crystal; method; remark; result
β-Al0.75Ga1.25O3/β-Al0.5In0.25Ga1.25O3 on β-Al0.5In0.25Ga1.25O3(010); a dielectric-dependent hybrid + SOC; this method failed a lab check: barrier for holes; hole barrier from the first layer into the second -0.071 eV
Na0.5Ag0.5Ta0.5Nb0.5O3/LaAlO3 on Na0.5Ag0.5Ta0.5Nb0.5O3(001); a dielectric-dependent hybrid + SOC; -; "hole barrier from the first layer into the second 0.535 eV; computed first layer's gap 2.945 eV; computed second layer's gap 5.332 eV"
β-(Al0.25Ga0.75)2O3/β-AlGaO3 interface, (001) orientation, at the in-plane lattice constant of β-AlGaO3; a dielectric-dependent hybrid + SOC; this method failed a lab check: barrier for holes; hole barrier from the first layer into the second 0.157 eV
β-(Al0.125Ga0.875)2O3/β-(Al0.75In0.25)2O3 interface, (010) orientation, at the in-plane lattice constant of β-Ga2O3; a dielectric-dependent hybrid + SOC; this method failed a lab check: barrier for holes; hole barrier from the first layer into the second 0.259 eV
Y0.5Bi0.5InO3/La0.5Y0.5ScO3 interface, (001) orientation, at the in-plane lattice constant of Ba0.5Pb0.5TiO3; a dielectric-dependent hybrid + SOC; -; "hole barrier from the first layer into the second 0.764 eV; computed first layer's gap 4.197 eV; computed second layer's gap 6.343 eV"
Ba0.5Sr0.5TiO3/Ba0.5Pb0.5TiO3 interface, (001) orientation, at the in-plane lattice constant of Ba0.5Pb0.5TiO3; a dielectric-dependent hybrid + SOC; -; "hole barrier from the first layer into the second -0.660 eV; computed first layer's gap 3.268 eV; computed second layer's gap 2.553 eV"
PbTiO3/NaTa0.75Nb0.25O3 on PbTiO3(001); a dielectric-dependent hybrid + SOC; -; "hole barrier from the first layer into the second 1.268 eV; computed first layer's gap 2.467 eV; computed second layer's gap 3.913 eV"
AlN/AlGaN (31.25% Al) interface, (0001) orientation, at the in-plane lattice constant of AlN; HSE06 + SOC; this method failed a lab check: barrier for holes; hole barrier from the first layer into the second -0.621 eV